Calculated properties

Pd2Ni2TiHf3Ge4(100) surface (Cmm2), spin polarisation off / DFT-r2SCAN / E_surf: 2.31 J/m²
Be4SiO6 (C222) / DFT-r2SCAN / cell volume per atom: 7.8 A^3/atom
CuPt-ordered GaInP2 / DFT-r2SCAN / κL along a at 300 K (BTE, r2SCAN): 45.74 W/m-K / b-axis lattice thermal conductivity at 300 K from the Boltzmann transport equation with r2SCAN: 45.74 W/m-K / phonon thermal conductivity along the c axis at 300 K from r2SCAN Boltzmann transport calculations: 42.45 W/m-K / phonon mean-free-path at a normalised accumulated thermal conductivity of 0.5 at 300 K (Peierls–Boltzmann equation, r²SCAN): 332.1 nm / κL (avg., isotopically pure, 300 K, r2SCAN-BTE): 45.84 W/m-K / four-phonon scattering rate of heat-carrying phonons normalized to their total rate at 300 K (Boltzmann equation, r2SCAN functional): 20.0 %
In5CdS8(111) surface (F-43m) / r2SCAN+rVV10 / E_surf: 0.28 J/m²
Sc7O2N5 (Immm) / r2SCAN, for the best-conducting or the mean polarisation / energy ħω_pl of the lowest plasma resonance (highest-conductivity or mean polarisation): 1.98 eV
Cd3Li2GeTe3Se2S (P1) / G0W0 from r2SCAN (with r2SCAN's spin-orbit coupling added) / calculated minimum direct band gap (G0W0+SOC): 1.94 eV / calculated energy difference between the lowest direct and fundamental quasiparticle gaps (G₀W₀ including spin–orbit coupling): 0.00 eV
VO2(R) / SCAN / largest local moment: 0.88 Bohr magnetons / saturation magnetisation μ_0M_s: 0.40 T / absolute spin polarisation at the Fermi level: 100 %
PbCsAs (P63mc) / r2SCAN+rVV10 / shear modulus μ: 14 GPa / Young modulus: 34 GPa